DFT results

amorphous InGaZnO4, H atom (of a hydroxyl; nearest O at 0.987 and 1.95 Å; its O has Zn at 2.03 Å (which has 3 O), In at 2.26 Å (5 O), In at 2.27 Å (6 O)) at an O vacancy holding two H (charge +2; as one H on metal and a hydroxyl; the missing O was bonded to 3 In and 1 Zn; nearest metals In at 1.8 Å, Zn at 2.0 Å, In at 2.4 Å, In at 2.6 Å and Ga at 3.5 Å) | LAK on r2SCAN geometries (remark: such values missed their lab check, which had only other elements; a learned potential made the glass; includes a lasting rearrangement of the glass) | ²H quadrupole coupling C_Q (eQV_zz/h) 0.235 MHz | EFG tensor asymmetry 0.01